Q: What does r²SCAN give for YScTi4Co2 [Pm] (at 5 GPa)?
A: The longest Ti bond length in the first coordination shell is 2.399 Å and the (V − V0)/V0 is -4.827 %.

Task: estimate the r²SCAN result for Co2Cu5Ni5 [C2/m].
Answer: cell volume per atom 11.0 Å³ per atom

Q: What does rev-vdW-DF2 give for zinc metagermanate [P2_1/m]?
A: The enthalpy of formation is -1.68 eV/atom.

Task: estimate the TM result for LaInS2 [R-3m] (at 1 GPa).
Answer: mh* (harmonic average over directions) 0.367 m0